At the DFT-r2SCAN level, a Ga atom (bonded to 5 O; to 6 O without the defect; 2.35 Å from the defect) at an O vacancy holding one H (charge +1; as H on metal; the missing O was bonded to 3 Ga; nearest metals Ga at 1.7 Å, Ga at 1.9 Å, Ga at 2.4 Å, Ga at 3.6 Å and Ga at 3.8 Å) in amorphous In-Ga-Zn-O (In:Ga:Zn = 1:4:1) (remark: not checked against measurements; a learned potential made the glass; without the cell's charged background, about 0.2 eV higher per unit of positive charge; with the core hole its sign may differ) shows a Ga 1s BE shift (initial state only) vs. mean Ga BE of the defect-free film of 0.27 eV and an initial-state Ga 1s core-level binding energy shift relative to the same atom in the defect-free structure of 0.44 eV. At the DFT-r2SCAN level, a Ga atom (bonded to 5 O; to 4 O without the defect; 3.38 Å from the defect) at an O vacancy (charge +2; the missing O was bonded to 2 Ga and 1 Zn; nearest metals Ga at 1.9 Å, Ga at 2.2 Å, Zn at 2.5 Å, Ga at 3.4 Å and Ga at 3.5 Å) in amorphous Ga-Zn oxide (Ga:Zn = 2:1) (remark: not checked against measurements; a learned potential made the glass; without the cell's charged background, about 0.2 eV higher per unit of positive charge; with the core hole its sign may differ) shows a Ga 1s BE shift (initial state only) vs. mean Ga BE of the defect-free film of 0.93 eV and an initial-state Ga 1s core-level binding energy shift relative to the same atom in the defect-free structure of 0.63 eV. According to DFT-r2SCAN, a Ga atom (bonded to 5 O; 3.53 Å from the defect) at an O vacancy holding one H (charge -1; as H on metal; the missing O was bonded to 2 In and 1 Ga; nearest metals In at 1.9 Å, In at 1.9 Å, Ga at 1.9 Å, In at 3.3 Å and Ga at 3.5 Å) in amorphous indium-gallium oxide (1:2 In:Ga) (remark: not checked against measurements; a learned potential made the glass; metals trap two of the electrons, and in HSE06 such forms are almost never as stable as charge +1; without the cell's charged background, about 0.2 eV higher per unit of positive charge; with the core hole its sign may differ) has a Ga 1s BE shift (initial state only) vs. mean Ga BE of the defect-free film of -0.43 eV and an initial-state Ga 1s core-level binding energy shift relative to the same atom in the defect-free structure of -0.05 eV. According to DFT-r2SCAN, a Ga atom (bonded to 4 O; to 5 O without the defect; 2.60 Å from the defect) at an O vacancy (charge +2; the missing O was bonded to 2 Ga and 1 Zn; nearest metals Ga at 1.9 Å, Zn at 2.3 Å, Ga at 2.6 Å, Zn at 3.2 Å and Zn at 3.2 Å) in amorphous In-Ga-Zn-O (In:Ga:Zn = 1:2:1) (remark: not checked against measurements; a learned potential made the glass; without the cell's charged background, about 0.2 eV higher per unit of positive charge; with the core hole its sign may differ) has a Ga 1s BE shift (initial state only) vs. mean Ga BE of the defect-free film of 0.13 eV and an initial-state Ga 1s core-level binding energy shift relative to the same atom in the defect-free structure of 0.18 eV. At the DFT-r2SCAN level, a Ga atom (with a share of the trapped electrons; neighbours O at 1.93, 1.95 and 1.97 Å; nearest metal Zn at 2.60 Å; 1.29 Å from the defect) at an O vacancy (charge 0; the missing O was bonded to 2 Ga and 1 Zn; nearest metals Ga at 1.3 Å, Zn at 1.8 Å, Ga at 2.4 Å, Ga at 2.9 Å and Zn at 3.5 Å) in amorphous gallium-zinc oxide (5:1 Ga:Zn) (remark: not checked against measurements; a learned potential made the glass; with the core hole its sign may differ) shows a Ga 1s BE shift (initial state only) vs. mean Ga BE of the defect-free film of -0.24 eV and an initial-state Ga 1s core-level binding energy shift relative to the same atom in the defect-free structure of 0.10 eV. At the DFT-r2SCAN level, a Ga atom (bonded to 4 O; to 5 O without the defect; 2.85 Å from the defect) at interstitial H (charge +1; as a hydroxyl; nearest metals Ga at 2.3 Å, Ga at 2.5 Å, In at 2.8 Å, Ga at 2.8 Å and In at 3.3 Å) in amorphous indium-gallium oxide (1:5 In:Ga) (remark: not checked against measurements; a learned potential made the glass; includes a lasting rearrangement of the glass; without the cell's charged background, about 0.2 eV higher per unit of positive charge; with the core hole its sign may differ) shows a Ga 1s BE shift (initial state only) vs. mean Ga BE of the defect-free film of -0.01 eV and an initial-state Ga 1s core-level binding energy shift relative to the same atom in the defect-free structure of 0.26 eV. At the DFT-r2SCAN level, a Ga atom (bonded to 5 O; 3.96 Å from the defect) at an O vacancy (charge 0; the missing O was bonded to 4 Zn; nearest metals Zn at 1.8 Å, Zn at 1.8 Å, Zn at 1.9 Å, Zn at 3.0 Å and Ga at 3.3 Å) in amorphous gallium-zinc oxide (1:1 Ga:Zn) (remark: not checked against measurements; a learned potential made the glass; with the core hole its sign may differ) shows a Ga 1s BE shift (initial state only) vs. mean Ga BE of the defect-free film of 0.24 eV and an initial-state Ga 1s core-level binding energy shift relative to the same atom in the defect-free structure of 0.07 eV. According to DFT-r2SCAN, a Ga atom (bonded to 5 O; 3.75 Å from the defect) at an O vacancy (charge +2; the missing O was bonded to 3 Ga; nearest metals Ga at 2.0 Å, Ga at 2.2 Å, Ga at 2.6 Å, Ga at 3.1 Å and Ga at 3.4 Å) in Ga2O3 (amorphous) (remark: not checked against measurements; a learned potential made the glass; without the cell's charged background, about 0.2 eV higher per unit of positive charge; with the core hole its sign may differ) has a Ga 1s BE shift (initial state only) vs. mean Ga BE of the defect-free film of -0.02 eV and an initial-state Ga 1s core-level binding energy shift relative to the same atom in the defect-free structure of 0.09 eV.